Computed values

TiSi/Si(110) interface, with segregated As | r²SCAN | γ_int: 1.24 J/m^2
SnO2(100) (P4_2/mnm)/Si3Ge(110) (P-4m2) [diamond structure (100)] | r2SCAN+rVV10 | ideal work of separation (W_sep): 2.35 J/m^2 | shortest interatomic distance across the interface: 1.62 Å | interface dipole potential: 1.04 eV
BeO(10-10) (P6_3mc)/RuO2(101) (P4_2/mnm) | r2SCAN+rVV10 (remark: an idealized interface; this method failed its lab check) | static (relaxed-ion) inverse interfacial capacitance: -1.0 m²/F | static EOT adder with relaxed ions: -0.3 Å
TiSb2 on InP(001) | r2SCAN with HSE06 band edges (remark: this method failed its lab check) | electron barrier height: 0.37 eV | hole barrier height: 0.97 eV
Ni3Si(110) (Pm-3m)/Sc2O3(110) (Ia-3) interface | r2SCAN+rVV10 with HSE06 band edges (remark: this method failed a lab check: a barrier's change between two metals on one substrate) | electron barrier height: 2.15 eV | hole barrier height: 3.54 eV
VTc(110) (Pm-3m)/LaAlO3(110) (Pm-3m) | r2SCAN+rVV10 | shortest interatomic distance across the interface: 1.91 Å | interface dipole potential: 1.17 eV
Pnma BaI2(001) on F-43m CdTe(111)B | r2SCAN+rVV10 with HSE06 band edges | valence band discontinuity ΔEv (positive if higher in BaI2): -1.63 eV | conduction band discontinuity ΔEc (positive if higher in BaI2): 0.98 eV
SrTl(111) (Pm-3m)/Sb2Te(0001) (P-3m1) | r2SCAN+rVV10 | ideal work of separation (W_sep): 1.40 J/m^2 | shortest interatomic distance across the interface: 2.96 Å | work function difference (SrTl minus Sb2Te): -1.92 eV
Pb-terminated PbTiO3(100) with a CuAu(101) overlayer | r2SCAN+rVV10 with HSE06 band edges | electron barrier height: 1.60 eV
ScAl3(110) (Pm-3m)/SnO2(100) (P4_2/mnm) interface | r2SCAN+rVV10 with HSE06 band edges (remark: this method failed a lab check: a barrier's change between two metals on one substrate) | electron barrier height: -0.47 eV | hole barrier height: 3.32 eV
I4/mmm VNi3(112) on Pna21 MgGeN2(100) | r2SCAN+rVV10 with HSE06 band edges (remark: this method failed a lab check: a barrier's change between two metals on one substrate) | electron barrier height: 1.38 eV | hole barrier height: 2.79 eV
TaB(111) with a La(111) overlayer | r2SCAN+rVV10 | separation work: 3.06 J/m^2 | work of adhesion (capped at twice the metal surface energy): 1.70 J/m^2 | contact angle θ: 0 degrees | interfacial distance: 2.31 Å
PdGa(100) (P2_13)/In2Si2O7(010) (C2/m) interface | r2SCAN+rVV10 with HSE06 band edges (remark: this method failed a lab check: a barrier's change between two metals on one substrate) | electron barrier height: 1.37 eV | hole barrier height: 3.41 eV
substitutional S on the Si site at the TiSi(001)/Si(111) interface, 2D concentration of 1.95×10¹⁴ atoms per cm² | HSE06 (remark: the contact is strongly strained; a lone dopant may differ; an idealized interface; the same calculation in r2SCAN failed its lab check) | energy of the substitutional solute deep inside the Si region, relative to the primary interface site: 1.69 eV | E(Si site, 3rd atomic layer of Si) − E(main interface site): 1.87 eV | energy difference ΔE for Si-site substitution in the first TiSi atomic layer, measured from the main interface site: 0.00 eV | E_rel (Si site, TiSi interior, main interface site = 0): 1.09 eV
TiAl3(001) (I4/mmm)/TiO2(112) (I4_1/amd) interface | r2SCAN+rVV10 with HSE06 band edges (remark: this method failed a lab check: a barrier's change between two metals on one substrate) | electron barrier height: 0.26 eV | hole barrier height: 3.33 eV
TaAs2(10-1) (C2/m)/AlP(110) (F-43m) interface | r2SCAN+rVV10 with HSE06 band edges (remark: this method failed a lab check: a barrier's change between two metals on one substrate) | electron barrier height: 0.73 eV | hole barrier height: 1.53 eV
Sb(0001)/monolayer HfS2 | r2SCAN+rVV10 with HSE06 band edges (remark: this method failed a lab check: a barrier's change between two contacts, against spectra) | electron barrier height: 0.237 eV | hole barrier height: 1.816 eV
Fe3Si on CdSe(0001) | r2SCAN with HSE06 band edges (remark: this method failed a lab check: a barrier's change between two contacts on one III–V crystal; this method failed a lab check: a barrier's change between two nitrides or other such compounds on Si or Ge) | electron barrier height: -0.25 eV | hole barrier height: 1.66 eV
Ga0.4375In0.5625As/InP0.75As0.25, (001) orientation, at the in-plane lattice constant of InP | HSE06 + spin-orbit coupling | conduction band discontinuity ΔEc (positive if higher in InP0.75As0.25): 0.211 eV | valence band discontinuity ΔEv (positive if higher in Ga0.4375In0.5625As): 0.281 eV | calculated Eg(In0.5625Ga0.4375As): 0.601 eV | calculated Eg(InAs0.25P0.75): 1.094 eV
BaBr2(101) (Pnma)/MgSiN2(100) (Pna2_1) | r2SCAN+rVV10 | ideal work of separation (W_sep): 0.97 J/m^2 | shortest interatomic distance across the interface: 2.44 Å | interface dipole potential: 1.37 eV
Cr3Ga/AlN(000-1) interface | r²SCAN | γ_int: 2.72 J/m^2
ScGa/AlGaAs2(001) interface | r²SCAN | γ_int: -0.54 J/m^2
Hf0.9P0.1O2.05/4H-SiC insulator-semiconductor interface | dielectric-dependent PBE0 (remark: a learned potential made the glass) | calculated insulator bandgap Eg: 6.396 eV
SiGe(110) (F-43m) deposited on BeTe(110) (F-43m) | HSE06 (remark: not checked against measurements) | valence band discontinuity ΔEv (positive if higher in SiGe): 0.67 eV | conduction band discontinuity ΔEc (positive if higher in SiGe): -0.68 eV